crystal	space group	system	theory	remark	result
molybdenum disilicide	#139	C11b-type, pure shear on (110) along [1-11] (other stresses relaxed) with a constant 2 GPa hydrostatic tensile preload, stress and strain zeroed at the preload	r²SCAN	-	strain normal to the shear plane at 1.4% shear strain 0.0 %; strain normal to the shear plane at 3.5% shear strain 0.1 %; strain normal to the shear plane at 7% shear strain 0.4 %; strain normal to the shear plane at 10.5% shear strain 0.8 %; strain normal to the shear plane at 14% shear strain 1.4 %; strain normal to the shear plane at 17.5% shear strain 2.2 %
titanium disilicide	#70	structure type C54, axis convention c > a > b, shear plane (001), shear direction [010], other σij = 0	r²SCAN	-	strain normal to the shear plane at 21% shear strain 1.5 %
Si3N4	P63/m	β-Si3N4-type structure, in biaxial tension in (0001), equal strains in the plane, free along its normal	r²SCAN	-	through-thickness strain at 12% equibiaxial strain -2.3 %; through-thickness strain at 12.8% equibiaxial strain -2.4 %; through-thickness strain at 14% equibiaxial strain -2.4 %; through-thickness strain at 16% equibiaxial strain -2.1 %
indium phosphide	#216	under equibiaxial tensile strain in the (100) plane, relaxed along the normal	r²SCAN	-	through-thickness strain at 12% equibiaxial strain -14.8 %; through-thickness strain at 14% equibiaxial strain -17.5 %; through-thickness strain at 16% equibiaxial strain -20.1 %; through-thickness strain at 18% equibiaxial strain -23.0 %; through-thickness strain at 20% equibiaxial strain -26.6 %; through-thickness strain at 22% equibiaxial strain -30.6 %
molybdenum	#229	sheared along [-1-11] on (123), cell otherwise free to relax	r²SCAN	-	strain normal to the shear plane at 19.2% shear strain 1.1 %; strain normal to the shear plane at 21% shear strain 1.4 %
aluminum nitride	#186	ordered Sc-for-Al substitution (1 per 6 Al sites), wurtzite, charge-neutral Al5ScN6 supercell, space group P31m, (10-10)[-12-10] shear, other stress components relaxed	r²SCAN	-	strain normal to the shear plane at 21% shear strain 3.0 %; strain normal to the shear plane at 22.3% shear strain 3.2 %; strain normal to the shear plane at 24.5% shear strain 3.6 %; strain normal to the shear plane at 28% shear strain 4.1 %
gallium arsenide	#216	ordered Be-for-Ga substitution (1 per 8 Ga sites), neutral Ga7BeAs8 supercell, space group F-43m, (111)[11-2] shear, all other stress components relaxed	r²SCAN	-	strain normal to the shear plane at 1.4% shear strain 0.0 %; strain normal to the shear plane at 3.5% shear strain 0.0 %; strain normal to the shear plane at 7% shear strain -0.1 %; strain normal to the shear plane at 10.5% shear strain -0.1 %; strain normal to the shear plane at 14% shear strain -0.1 %; strain normal to the shear plane at 17.5% shear strain -0.2 %
aluminum	#225	sheared along [100] on (001), cell otherwise free to relax	r²SCAN	-	strain normal to the shear plane at 1.4% shear strain 0.0 %; strain normal to the shear plane at 3.5% shear strain 0.2 %; strain normal to the shear plane at 7% shear strain 0.6 %; strain normal to the shear plane at 10.5% shear strain 1.4 %; strain normal to the shear plane at 14% shear strain 2.4 %
ruthenium aluminide	#221	sheared along [100] on (001), cell otherwise free to relax	r²SCAN	-	strain normal to the shear plane at 1.4% shear strain 0.0 %; strain normal to the shear plane at 3.5% shear strain 0.1 %; strain normal to the shear plane at 7% shear strain 0.3 %; strain normal to the shear plane at 10.5% shear strain 0.7 %; strain normal to the shear plane at 14% shear strain 1.3 %
Ta	Im-3m	in biaxial tension in (111), equal strains in the plane, free along its normal	r²SCAN	past the first instability in r2SCAN	through-thickness strain at 20% equibiaxial strain -11.1 %; through-thickness strain at 22% equibiaxial strain -11.5 %; through-thickness strain at 24% equibiaxial strain -11.8 %; through-thickness strain at 26% equibiaxial strain -12.1 %; through-thickness strain at 28% equibiaxial strain -12.4 %; through-thickness strain at 30% equibiaxial strain -12.7 %
CoSi2	Fm-3m	fluorite-type structure, in biaxial tension in (100), equal strains in the plane, free along its normal	r²SCAN	-	through-thickness strain at 12% equibiaxial strain -8.6 %
rhodium	#225	constant hydrostatic P = −2 GPa, (111)[11-2] shear, other σij relaxed, stress and strain referenced to the state under P alone	r²SCAN	-	strain normal to the shear plane at 1.4% shear strain 0.0 %; strain normal to the shear plane at 3.5% shear strain 0.1 %; strain normal to the shear plane at 7% shear strain 0.4 %; strain normal to the shear plane at 10.5% shear strain 0.8 %; strain normal to the shear plane at 12.2% shear strain 1.1 %; strain normal to the shear plane at 14% shear strain 1.5 %
zinc oxide	#186	wurtzite, (10-11)[-12-10] shear, all other stress components relaxed	r²SCAN	-	strain normal to the shear plane at 1.4% shear strain 0.0 %; strain normal to the shear plane at 3.5% shear strain 0.0 %; strain normal to the shear plane at 7% shear strain 0.0 %; strain normal to the shear plane at 10.5% shear strain 0.1 %; strain normal to the shear plane at 14% shear strain 0.2 %; strain normal to the shear plane at 17.5% shear strain 0.2 %
tungsten disilicide	#139	C11b-type, pure shear on (110) along [1-11] (other stresses relaxed) with a constant 2 GPa hydrostatic tensile preload, stress and strain zeroed at the preload	r²SCAN	-	strain normal to the shear plane at 1.4% shear strain 0.0 %; strain normal to the shear plane at 3.5% shear strain 0.1 %; strain normal to the shear plane at 7% shear strain 0.4 %; strain normal to the shear plane at 10.5% shear strain 0.9 %; strain normal to the shear plane at 14% shear strain 1.5 %; strain normal to the shear plane at 17.5% shear strain 2.3 %
copper	#225	sheared along [100] on (001), cell otherwise free to relax	r²SCAN	-	strain normal to the shear plane at 1.4% shear strain 0.1 %; strain normal to the shear plane at 3.5% shear strain 0.4 %; strain normal to the shear plane at 7% shear strain 1.5 %; strain normal to the shear plane at 8.8% shear strain 2.2 %; strain normal to the shear plane at 10.5% shear strain 3.0 %; strain normal to the shear plane at 11.2% shear strain 3.4 %
gallium nitride	#186	wurtzite, (0001)[2-1-10] shear, all other stress components relaxed	r²SCAN	-	strain normal to the shear plane at 21% shear strain 0.5 %; strain normal to the shear plane at 24.5% shear strain 0.6 %; strain normal to the shear plane at 28% shear strain 0.7 %; strain normal to the shear plane at 31.5% shear strain 0.6 %; strain normal to the shear plane at 35% shear strain 0.5 %
LiTaO3	R3c	LiNbO3-type structure, in shear on (01-12) along [0-111], other stresses relaxed	r²SCAN	-	strain normal to the shear plane at 1.4% shear strain 0.0 %; strain normal to the shear plane at 3.5% shear strain -0.1 %; strain normal to the shear plane at 7% shear strain 0.0 %; strain normal to the shear plane at 10.5% shear strain 0.2 %; strain normal to the shear plane at 14% shear strain 1.0 %; strain normal to the shear plane at 17.5% shear strain 2.9 %
nickel monosilicide	#62	MnP structure with b < a < c, sheared on the (010) plane in the [001] direction, remaining stresses relaxed to zero	r²SCAN	-	strain normal to the shear plane at 12.2% shear strain 1.5 %; strain normal to the shear plane at 14% shear strain 1.5 %
nickel monoaluminide	#221	sheared along [-1-11] on (123), cell otherwise free to relax	r²SCAN	-	strain normal to the shear plane at 21% shear strain 4.5 %; strain normal to the shear plane at 24.5% shear strain 5.1 %; strain normal to the shear plane at 28% shear strain 5.6 %; strain normal to the shear plane at 29.8% shear strain 5.8 %; strain normal to the shear plane at 31.5% shear strain 5.9 %; strain normal to the shear plane at 35% shear strain 6.1 %
C	P63/mmc	graphitic structure, in shear on (0001) along [1-100], other stresses relaxed	r2SCAN+rVV10	-	strain normal to the shear plane at 1.4% shear strain 0.0 %; strain normal to the shear plane at 3.5% shear strain 0.1 %; strain normal to the shear plane at 5.2% shear strain 0.1 %; strain normal to the shear plane at 6.1% shear strain 0.2 %; strain normal to the shear plane at 6.6% shear strain 0.2 %
Pt	Fm-3m	in shear on (001) along [100], other stresses relaxed	r²SCAN	a lower, probably false magnetic state was set aside	strain normal to the shear plane at 5.2% shear strain 1.1 %; strain normal to the shear plane at 7% shear strain 1.8 %; strain normal to the shear plane at 10.5% shear strain 3.5 %
silicon	#227	sheared along [100] on (001), cell otherwise free to relax	r²SCAN	past the first instability in r2SCAN	strain normal to the shear plane at 24.5% shear strain 1.5 %; strain normal to the shear plane at 25.6% shear strain 1.4 %; strain normal to the shear plane at 28% shear strain 1.0 %; strain normal to the shear plane at 31.5% shear strain -0.4 %
rhodium aluminide	#221	sheared along [-1-11] on (112), cell otherwise free to relax	r²SCAN	-	strain normal to the shear plane at 21% shear strain 3.7 %; strain normal to the shear plane at 24.5% shear strain 4.1 %; strain normal to the shear plane at 28% shear strain 4.4 %; strain normal to the shear plane at 31.5% shear strain 4.5 %; strain normal to the shear plane at 35% shear strain 4.4 %; strain normal to the shear plane at 38.5% shear strain 4.3 %
HfO2	P21/c	baddeleyite structure, axes a < b < c, β = 100°, in shear on (110) along [00-1], other stresses relaxed	r²SCAN	-	strain normal to the shear plane at 12.2% shear strain 0.0 %
iridium	#225	sheared along [1-10] on (110), cell otherwise free to relax	r²SCAN	past the first instability in r2SCAN	strain normal to the shear plane at 14% shear strain 0.2 %; strain normal to the shear plane at 17.5% shear strain 0.3 %; strain normal to the shear plane at 21% shear strain 0.3 %; strain normal to the shear plane at 24.5% shear strain 0.4 %; strain normal to the shear plane at 28% shear strain 0.3 %; strain normal to the shear plane at 29.8% shear strain 0.2 %
W	Im-3m	in biaxial tension in (111), equal strains in the plane, free along its normal	r²SCAN	past the first instability in r2SCAN	through-thickness strain at 24% equibiaxial strain -9.6 %
silicon carbide	#216	sheared along [1-10] on (111), cell otherwise free to relax	r²SCAN	-	strain normal to the shear plane at 21% shear strain 0.2 %; strain normal to the shear plane at 24.5% shear strain 0.1 %; strain normal to the shear plane at 28% shear strain 0.1 %; strain normal to the shear plane at 31.5% shear strain 0.0 %; strain normal to the shear plane at 35% shear strain -0.2 %; strain normal to the shear plane at 38.5% shear strain -0.3 %
calcium fluoride	#225	C1 fluorite lattice, fully relaxed shear along [11-2] on the (111) plane	r²SCAN	-	strain normal to the shear plane at 1.4% shear strain 0.0 %; strain normal to the shear plane at 3.5% shear strain 0.0 %; strain normal to the shear plane at 7% shear strain 0.1 %; strain normal to the shear plane at 10.5% shear strain 0.3 %; strain normal to the shear plane at 14% shear strain 0.5 %
palladium	#225	sheared along [11-2] on (111), cell otherwise free to relax	r²SCAN	a lower, probably false magnetic state was set aside	strain normal to the shear plane at 1.4% shear strain 0.0 %; strain normal to the shear plane at 3.5% shear strain 0.1 %; strain normal to the shear plane at 5.2% shear strain 0.2 %; strain normal to the shear plane at 7% shear strain 0.2 %; strain normal to the shear plane at 10.5% shear strain 0.3 %; strain normal to the shear plane at 14% shear strain 0.4 %
BaTiO3	P4mm	tetragonal perovskite structure, in shear on (010) along [100], other stresses relaxed	r²SCAN	in r2SCAN the structure is unstable, or nearly so, even before it's strained	strain normal to the shear plane at 21% shear strain 4.5 %; strain normal to the shear plane at 22.8% shear strain 5.2 %
silica	#152	α-quartz phase, (0001) biaxial tension with equal in-plane strains, zero out-of-plane normal stress	r²SCAN	-	through-thickness strain at 0.8% equibiaxial strain -0.2 %; through-thickness strain at 2% equibiaxial strain -0.5 %; through-thickness strain at 4% equibiaxial strain -0.8 %; through-thickness strain at 5% equibiaxial strain -0.9 %; through-thickness strain at 5.5% equibiaxial strain -1.0 %; through-thickness strain at 6% equibiaxial strain -1.4 %